LDA run on monoclinic ordered InSe0.5S0.5 (space group C2/m, #12), atomically thin sheet, N = 2 layers finished: ionization potential = 5.82 eV